Simulation summary

Q: What does r2SCAN give for tetragonal AlCo2U2 (P4/mbm)?
A: The permittivity at 633 nm (ε1) is -0.84 and the permittivity at 633 nm (ε2) is 33.

Q: What does r2SCAN give for rhombohedral BN2Nd (R-3c)?
A: The nearest neighbours (B–N) is 1.47 Å and the nearest neighbours (Nd–N) is 2.51 Å.

Task: estimate the r2SCAN result for monoclinic Fe2LiN3Yb2 (C2/c).
Answer: plasma frequency 0.61 eV, rms Fermi velocity 1.16 ×10⁵ m/s, resistivity times mean free path 175 ×10⁻¹⁶ Ω m², lowest plasma frequency 0.41 eV, highest plasma frequency 0.78 eV and resistivity times mean free path along best axis 138 ×10⁻¹⁶ Ω m²

Q: What does r2SCAN give for TaPt6Ag (P4/mmm)?
A: The nearest neighbours (Pt–Pt) is 2.75 Å, the nearest neighbours (Ta–Pt) is 2.75 Å and the nearest neighbours (Pt–Ag) is 2.82 Å.